First-principles data

1. Hf$_3$Ru$_3$BiAs$_2$ (space group No. 143), +4.5% isotropic strain within the (0001) plane: PBEsol volume 18 Å³ per atom
2. Zr$_6$CN$_5$ (space group No. 164): WC volume 12 Å³ per atom